{"formula": "Ge4SnSiN8", "sg": "R3m, no. 160", "xc": "HSE06", "remark": "doubtful: it includes the strain energy of another functional's geometry", "energy of mixing from Ge2SiN4 and Ge2SnN4 in the R3m structure [meV/atom]": 56.6}